crystal  space group  case  functional  remark  net spin moment of the cell [μB]  largest spin moment on one atom [μB]
rhombohedral InNa3Cl6  R3, No. 146  Hg atom occupying a Na lattice site (site 3 of 3), 1 out of 9  SCAN  -  1  0.438
ZnTe  -  Si atom occupying a Te lattice site, 1 out of 16  HSE06  doubtful  0.250  0.036